First-principles data

HSE06+D3(BJ) gives P1 Sb1 Te3 (space group C2/m, no. 12) (remark: doubtful: it includes the strain energy of another functional's geometry) an E_form of 0.07 eV/atom.
r2SCAN gives Ge3 N8 Si3 (space group C2, no. 5) (remark: doubtful: two programs disagree under PBEsol) an E_form of -0.69 eV/atom.
r2SCAN gives the lead tin hafnium oxide Pb₂SnHf₃O₉ (space group P4/mmm, no. 123) an E_form of -2.76 eV/atom.
HSE06 predicts that Co5CuAl6 (space group Cmmm) (remark: doubtful) has an E_form of -0.48 eV/atom.